According to r2SCAN meta-GGA, the Nb_Al defect (site 2 of 2) in monoclinic monocalcium aluminate (CaAl2O4) (P21/m) (1/8 substitution) has a lattice constant a of 5.679 Å, a lattice constant b of 3.823 Å, a lattice constant c of 7.118 Å, a mean distance from the doped site to its 6 nearest neighbours of 2.076 Å and a change in volume per atom of 4.866 %.
According to r2SCAN meta-GGA, the (110) surface of BaCuBi (I41md) (6.6 Å film) has an ionization potential of 3.49 eV.
At the DFT (PBEsol) level, the Ga_Cd defect (site 3 of 6) in trigonal Cd3SSe2 (P3m1) (1/18 substitution) shows a substitution energy of 0.60 eV.
According to DFT (PBEsol), trigonal CsNaPbF6 (P312) has an energy of formation of -2.40 eV per atom.
At the DFT (PBEsol) level, SnPbSb2O4Cl2 (Amm2) shows a volume of 18.0 Å³ per atom.
At the SevenNet-0 (machine-learned potential) level, the (001) face of orthorhombic LaIrAl2 (Cmcm) (film thickness 3.7 Å) shows a surface energy of 1.24 J/m².
According to r2SCAN+rVV10, the Mn_Ir defect (10-fold site) in hexagonal ZrIrSn (P-62c) (1/12 substitution) has a density of states within about 0.4 eV of the Fermi level of 0.382 states/eV per atom.
According to r2SCAN+D3(BJ), a neutral S interstitial in Cd4SSe3 (Pm) (32-atom cell, from the pure elements) has a defect formation energy of 1.31 eV.
At the BLYP+D3 level, the (11-20) face of trigonal LaCu2InO4 (P-3m1) (film thickness 9.0 Å) (remark: doubtful: it includes the strain energy of another functional's geometry) shows a surface energy of 0.95 J/m².
According to HSE06 hybrid DFT, the Ag_Cu defect (site 2 of 2) in triclinic Cu4NiSi2S7 (P1) (1/8 substitution) has a net spin moment of the cell of 4 μB and a largest spin moment on one atom of 1.460 μB.
According to HSE06 hybrid DFT, the (001) face of monoclinic Sc2Ni6Si (C2/m) (film thickness 10.7 Å) (remark: doubtful: it includes the strain energy of another functional's geometry) has a surface energy of 1.55 J/m².
At the r2SCAN+D3(BJ) level, As substituting for Se (site 1 of 3) in WMoSe3Te (P-3m1) (1 in 24) shows a lattice constant a of 3.364 Å, a lattice constant c of 26.42 Å, a mean distance from the doped site to its 3 nearest neighbours of 2.520 Å and a change in volume per atom of -0.464 %.
According to BEEF-vdW, tetragonal Zr4Ag (I4/m) (remark: doubtful: it includes the strain energy of another functional's geometry) has an energy of formation of 0.05 eV per atom.
According to DFT (PBEsol), the Ru_Cu defect in chalcopyrite-type CuPN2 (x_Ru = 10%) has a net spin moment of the cell of 1 μB and a largest spin moment on one atom of 0.520 μB.
According to DFT (PBEsol), the Ag_Zn defect in stannite-type copper zinc tin sulfide (1/4 substitution) has a substitution energy of 1.41 eV.
At the DD-PBE0 level, monoclinic Sn2GeSi3N8 (Cm) shows a computed widest gap near the Fermi level of 3.075 eV and a computed gap between filled and empty levels of 3.075 eV.
According to DFT (PBEsol), trigonal ZrTa2SiC4 (P3m1) has a lattice constant a of 3.341 Å, a lattice constant c of 11.12 Å, a density of 8.175 g/cm³, a mean distance to the nearest neighbour of 2.005 Å and a shortest distance between two atoms of 1.912 Å.
According to HSE06 hybrid DFT, the (010) face of monoclinic BaCuBiSe3 (P21/m) (film thickness 8.3 Å) has a computed smallest direct gap of 1.864 eV.
At the optPBE-vdW level, the Zn_Bi defect (site 2 of 2) in monoclinic Sr2Bi2O5 (P21/m) (1/8 substitution) (remark: doubtful: it includes the strain energy of another functional's geometry) shows a substitution energy of 1.35 eV.
At the r2SCAN meta-GGA level, Si substituting for Ge in V6GeSb (Pm-3) (1 in 4) shows a density of states within about 0.4 eV of the Fermi level of 1.062 states/eV per atom.
According to r2SCAN meta-GGA, the (100) face of orthorhombic Ag3Sn (Imm2) (film thickness 7.8 Å) has a density of states within about 0.2 eV of the Fermi level of 0.317 states/eV per atom.
At the DFT-LDA level, Cd substituting for Si in α-cristobalite SiO2 (P41212) (1 in 8) shows a net spin moment of the cell of 2 μB and a largest spin moment on one atom of 0.352 μB.
At the r2SCAN+SOC level, the Sc_Ti defect in tetragonal TiV5Pd2 (P-4m2) (1/4 substitution) shows a density of states within about 0.4 eV of the Fermi level of 1.102 states/eV per atom.
At the r2SCAN meta-GGA level, the neutral v_Al defect in rhombohedral V5Al2C3 (R-3m) (40-atom simulation cell) shows a mean outward shift of the defect site's first shell of neighbours of -0.006 Å and a largest shift of a host atom of 0.072 Å.
According to PET-OMat-S (machine-learned potential), tetragonal ordered NaBr0.5Cl0.5 (P4/mmm) has a volume of 25.4 Å³ per atom.
At the HISS level, the Zr_Ta defect in cubic ordered Ta0.5Nb0.5W (F-43m) (x_Zr = 12.5%) shows a density of states within about 0.4 eV of the Fermi level of 0.634 states/eV per atom.
According to DFT (PBEsol), the Ni_Au defect (8-fold site) in orthorhombic Ca2Au3Zn4Sn (C222) (1/9 substitution) has a substitution energy of 0.55 eV.
According to HSE06 hybrid DFT, the (100) surface of LiAuS2 (C2/m) (16.8 Å film) has an electron affinity of 5.34 eV.
According to rVV10, the neutral Pt_i defect in trigonal SnPt4Se10 (P-3m1) (supercell size: 45 atoms, reference: pure elements) has a defect formation energy of 1.33 eV.
According to DFT (PBEsol), the (110) face of tetragonal TiNb2Mo3 (P4/mmm) (film thickness 6.7 Å) has a work function of 4.68 eV.
At the DFT-LDA level, the (100) surface of AlAsO4 (Cmmm) (6.0 Å film) shows an electron affinity of 8.19 eV.
At the r2SCAN+rVV10 level, IrCo3Ni (Cm) shows a volume of 11.6 Å³ per atom.